Computed values

Formula & Symmetry & Method & Remark & Energy of mixing ΔE$_{mix}$ (reference states: SrCa$_2$PbTe$_4$ and SrCa$_2$PbSe$_4$, both in space group P2/m) [meV/atom] \\
\hline
PbCa$_2$SrTeSe$_3$ & Pm, #6 & r2SCAN50+SOC & doubtful: it includes the strain energy of another functional's geometry & 24.91 \\